Calculated properties

1. Y3ScSi4O14 (space group P2): DD-r2SCANH with spin-orbit coupling calculated band gap 8.29 eV
2. Heusler ScCu₂Al: r²SCAN calculated band gap 0.00 eV
3. LiTa₄C₄ (space group I4/m): GGA-PBEsol calculated band gap 0.00 eV
4. Cs₄Te₃O₉ (space group C2): HSE calculated band gap 3.65 eV
5. Li₃Y₃Te₂O₁₂ (space group Ia3̄d): HSE calculated band gap 5.58 eV
6. TaW₂B (space group Cmcm): GGA-PBEsol calculated band gap 0.00 eV
7. Na3Bi4O4Cl7 (space group I4/mmm): r2SCAN+rVV10 calculated band gap 2.49 eV
8. wolframite-type MgWO4 (space group P2/c): HSE calculated band gap 4.87 eV; vs observed: band gap = 4.06 eV (wolframite, direct, optical absorption)
9. zinc tin diphosphide (space group P4̄m2): DD-r2SCANH with spin-orbit coupling calculated band gap 1.28 eV; vs observed: ZnSnP2 (I-42d): band gap = 1.45 eV (298 K)
10. Ag5CuO8 (space group P-1): r2SCAN+U calculated band gap 0.00 eV
11. Rb₄FeCrO₈ (space group P2₁/m): r2SCANh calculated band gap 3.17 eV
12. CuZn₂InS₄ (space group I4̄): HSE calculated band gap 2.02 eV
13. Zn₃As₂Se₆ (space group I4̄3m): HSE calculated band gap 2.61 eV
14. Rb₄Pd (space group P6₃/m): r2SCAN+rVV10 calculated band gap 0.00 eV
15. ZrSnO4 (space group Cmmm): HSE calculated band gap 3.96 eV
16. LuNbO3 (space group Ima2): HSE calculated band gap 2.21 eV